Calculated properties

Formula	Space group	System	Method	Remark	Result
organosilicate glass (SiCOH) with one methyl group to each Si (modelled as Si22C22O33H66)	-	one Cl2 molecule, at one cell's lowest site, centred 2.2 Å from the nearest atom of the undisturbed glass, closest contact Cl to O 2.58 Å	r2SCAN+rVV10	not checked against measurements; the glass is a bond-switching model; for the intact gas, which may also react with the glass	solution energy (from the free gas, negative if bound) -0.44 eV; zero-point correction to the solution energy 0.03 eV
monoclinic hafnium oxide	No. 14	sulfur-fluorine pair (SO–FO), charge 0, spin 1/2, on the O site with 3 Hf at a mean 2.08 Å and the O site with 3 Hf at a mean 2.08 Å, about C1 symmetry, nucleus: O with 4 Hf at 2.12 to 2.28 Å, 2.14 Å from the atom with the most spin	DD-PBE0 on HSE06 geometries	this charge is never the stable one	isotropic ¹⁷O hyperfine coupling a 0.00 MHz; axial ¹⁷O hyperfine coupling b (A∥ = a + 2b) -7.02 MHz; quadrupole coupling eQVzz/h of ¹⁷O -0.45 MHz; net spin on the atom (in its Voronoi cell) 0.082 electrons
aluminum nitride	-	iridium atom occupying an aluminum lattice site (IrAl), charge -2, spin 1, about C3v symmetry, nucleus: Al with 4 N at 1.87 to 1.90 Å, 5.16 Å from the atom with the most spin, mean of 6 alike	HSE06 hybrid DFT	the isotropic part lacks core polarization	isotropic ²⁷Al hyperfine coupling a 1.31 MHz; axial ²⁷Al hyperfine coupling b (A∥ = a + 2b) 0.23 MHz
amorphous In-Zn oxide (In:Zn = 1:5)	-	Zn atom (with a share of the trapped electrons; neighbours O at 1.95, 1.95 and 2.25 Å; nearest metal Zn at 2.35 Å; 2.14 Å from the defect) at an O vacancy holding one H (charge -1; as H on metal; the missing O was bonded to 1 In and 3 Zn; nearest metals Zn at 1.9 Å, Zn at 2.0 Å, Zn at 2.1 Å, In at 2.6 Å and Zn at 3.1 Å)	r2SCAN ΔSCF	not checked against measurements; a learned potential made the glass; metals trap two of the electrons, and in HSE06 such forms are almost never as stable as charge +1; without the cell's charged background, about 0.2 eV higher per unit of positive charge	core-level Zn 2p binding-energy shift (relative to its element's mean in the defect-free film) 0.28 eV
CuAl2	I4/mcm	randomly placed Ta atoms on Al sites, 6.2 per 100 lattice sites, or 9% of the Al sites	GGA-PBEsol	-	density of states at the Fermi level 0.38 states/(eV atom)
zinc-blende SiGe	F-43m	S on Si's site, an ordered alloy, charge +1, spin 1/2, about Td symmetry, nucleus: Ge with 3 Si at 2.39 Å and 1 S at 2.51 Å, with the most spin, mean of 4 alike	r2SCAN on HSE06 geometries	-	net spin on the atom (in its Voronoi cell) 0.120 electrons
Ga3AlP4	P-43m	Pd on Al's site, an ordered alloy, with the pure elements as reservoirs	HSE06 hybrid DFT	a hybrid suits this metal reservoir poorly; not checked against measurements	formation energy with Fermi level at valence band top (charge -3) 7.24 eV
originally adsorbate-free β-Si3N4(10-10) with 4.5 × 10¹⁴ N atoms/cm² each replaced by 3 Br	-	1.32 nm² slab cell	r2SCAN+rVV10	a rebuilt layer, which a real surface needn't reach	mean Bader charge before the modification (surface Si bonded to 1 Br of the added atoms) 3.12 e; mean Bader charge after the modification (surface Si bonded to 1 Br of the added atoms) 3.12 e; mean length of the intact back bonds to N before the modification (surface Si bonded to 1 Br of the added atoms) 1.651 Å; mean length of the intact back bonds to N after the modification (surface Si bonded to 1 Br of the added atoms) 1.740 Å
wurtzite Zn0.67Mg0.33O(0001) capacitor with short-circuited W(110) electrodes	-	8 cation planes thick, ordered alloy with zigzag chains of the rarer cation, bcc W strained to fit the film, single domain, at the interface that the polarization points toward	r2SCAN+rVV10	not checked against measurements; the electrode is strained by up to 5.7%; an interface reacted; the film reconstructed here	distance from the film's outermost cations to the electrode's first plane 2.56 Å; buckling of the electrode's first plane 0.15 Å; Bader charge of the nearer half of the electrode 0.24 e/nm²; mean Bader charge of the film's outermost O -1.39 e; greatest height of the film's O beyond its outermost cations 1.31 Å
α-cristobalite SiO2(101) with 4.9 single silanols per nm²	-	reaction O-H* + SnCl4 → O-SnCl3* + HCl (first ligand exchange), 1.63 nm² cell	r2SCAN+rVV10	-	change in the cell's outward dipole (after the step, with any gaseous product gone, from the surface before the step) 0.28 e Å
gallium zinc oxide (amorphous, 1 Ga per 2 Zn)	-	Zn atom (bonded to 4 O; 2.37 Å from the defect) at an O vacancy holding two H (charge +2; as one H on metal and a hydroxyl; the missing O was bonded to 2 Ga and 1 Zn; nearest metals Ga at 1.9 Å, Ga at 1.9 Å, Ga at 2.9 Å, Zn at 3.0 Å and Zn at 3.3 Å)	LAK on r2SCAN geometries	such values missed their lab check; a learned potential made the glass	quadrupole coupling C_Q of ⁶⁷Zn -16.1 MHz
cobalt	No. 194	brittle cleavage on a (0001) plane containing an interstitial fluorine layer, 4.78 F atoms/nm² (1 per 4 primitive surface cells), charge-neutral supercell, cleaved between atomic layers 1.98 Å apart	r2SCAN+rVV10 on rescaled PBEsol geometries	not checked against measurements	change in the relaxed work of separation per F atom (its segregation energy from the crystal to the new surface, negative if it embrittles) -4.83 eV; relative change in the relaxed work of separation (from the pure crystal's) -72.2 %; relaxed work of separation (both faces together) 1.412 J/m²
Si2H6 on F-precovered Mo(110) (7.1 F/nm²)	-	slab cell with a surface area of 1.12 nm²	RPBE//rev-vdW-DF2	the same calculation in rev-vdW-DF2 missed its lab check on clean surfaces; the layer rearranges into a higher form than its reference, and a lower one may exist; an adsorbate has partly split; an adsorbed state may be short-lived; it may split as it lands	adsorption energy (negative if bound) -2.17 eV
otherwise H-covered Ge(001)-2×1	-	reaction SiCl3* + H* → SiCl2* + HCl(g) (elimination from an adsorbed fragment; the group's Cl leaves with the other site's H, and its Si atom bonds to that site) at the two atoms of one dimer (Ge-SiCl3 and Ge-H), 2.56 nm² cell	ωB97M-V//r2SCAN+rVV10	not checked against measurements	activation barrier 3.12 eV; reverse barrier (from the adsorbed products) 1.03 eV
homogeneous gas-phase silylation step MoF5 + SiH2Cl2 → Mo(SiHCl2)F4 + HF	-	-	CCSD(T)//ωB97X-D3(BJ)	not checked against measurements	reaction enthalpy at 298 K 64.7 kJ/mol
gas-phase reaction Ru(C2H5)Cp(CO)2 + SiCl(OSiH3)3 → Ru(C2H5)Cl(CO)2 + Si(OSiH3)3(cyclo[CHCHCHCHCH])	-	second reactant: a molecular model of a chloride; surface modeled: silica	ωB97X-D3(BJ)	-	reaction entropy at 298 K and 1 bar 2.2 J/(mol K); zero-point contribution to the reaction enthalpy -3.0 kJ/mol
indium zinc oxide (amorphous, 1 In per 3 Zn)	-	O atom (bonded to 4 Zn at 1.92 to 2.02 Å), no defects, quench #6	LAK on r2SCAN geometries	such values missed their lab check; a learned potential made the glass; the sign means little, as η is near 1	quadrupole coupling C_Q of ¹⁷O -2.60 MHz
In2O3 in the amorphous phase	-	H atom (of a hydroxyl; nearest O at 1.027 and 1.52 Å; its O has In at 2.14 Å (which has 5 O), In at 2.28 Å (5 O), In at 2.34 Å (6 O)) at interstitial H (charge +1; as a hydroxyl; nearest metals In at 2.6 Å, In at 2.7 Å, In at 2.7 Å, In at 2.9 Å and In at 2.9 Å)	HSE06 on r2SCAN geometries	such values missed their lab check, which had only other elements; a learned potential made the glass	quadrupole coupling C_Q of ²H 0.138 MHz; field-gradient asymmetry η 0.04
a-InGaZnO4 (cooling rate 270 K/ps)	-	O atom (neighbours In at 2.05 Å (which has 5 O), In at 2.08 Å (6 O), In at 2.12 Å (6 O); 3.73 Å from the defect) at an O vacancy (charge 0; the missing O was bonded to 2 In and 1 Ga; nearest metals Ga at 1.1 Å, In at 2.0 Å, In at 3.0 Å, Zn at 3.2 Å and In at 3.6 Å)	r2SCAN with a full core hole	such values missed their lab check; a learned potential made the glass; includes a lasting rearrangement of the glass	shift of the onset of the O K-edge absorption (relative to the same atom without the defect) -0.96 eV; shift of the centroid of the O K-edge absorption (relative to the same atom without the defect) 0.00 eV
rutile titanium dioxide	-	fluorine-fluorine pair (FO–FO), Q = 0, S = 1, ~C2	r2SCAN on HSE06 geometries	-	net spin on all the F atoms 0.00 electrons; net spin on all the O atoms 0.02 electrons; net spin on all the Ti atoms 1.98 electrons
SiH3Cl* → SiH2Cl* + H* over Si-terminated TaSi2(10-12) in the presence of 7.9 CH3 per nm²	-	slab cell with a surface area of 1.53 nm²	harmonic transition-state theory on optB88-vdW//rev-vdW-DF2	the same calculation in rev-vdW-DF2 missed its lab check on clean surfaces' barriers; the surface itself rearranges; an adsorbed state may be short-lived; it may split as it lands; the layer has a lower arrangement that the search missed	log10 of the forward rate constant in s⁻¹ (200 °C) 12.4; log10 of the forward rate constant in s⁻¹ (300 °C) 12.5; log10 of the forward rate constant in s⁻¹ (400 °C) 12.6
interstitial Ir in amorphous Ta3N5	-	q = +1, mean over supercells	PBEsol on r2SCAN geometries	not checked against measurements; a learned potential made the glass; a lower path may be missing	barrier to migrate 10 Å from its lowest site 2.49 eV
hydroxylated (0001) surface of wurtzite ZnO with 5.6 bridging OH groups per nm²	-	surface O atom (bonded to 3 Zn, and to Zn of the adsorbate; level with the adsorbate-free surface's top heavy atom) beside the adsorbed product of the step O-ZnEt* + N2O → O-Zn(OEt)* + N2 (earlier: ZnEt2 binds at O-H and loses Et as C2H6), adsorption density 0.92 nm⁻²	PBEsol ΔSCF on r2SCAN+rVV10 geometries	its lab check passed, but had no case like this; the slab has an unscreened polarization field; the slab's own field lowers the top's lines by roughly 0.2 eV against the substrate's; the product may have lower forms	core-level O 1s binding energy (from the vacuum level of the adsorbate-free surface, calibrated to one measured line) 532.97 eV; core-level O 1s binding-energy shift (relative to the substrate's own line) -0.55 eV
nickel disilicide	No. 225	W randomly substituted for Ni, 2.9 defects per 100 lattice sites, i.e. 9% of the Ni sublattice	LDA on PBEsol geometries	-	density of states at the Fermi level 0.28 states/(eV atom)